Computed values

According to GGA-PBEsol, Ca2 Nb1 O6 Sn1 (space group No. 87) has a density of electronic states g(E) within roughly 0.2 eV on either side of the Fermi level of 0.315 states/eV per atom.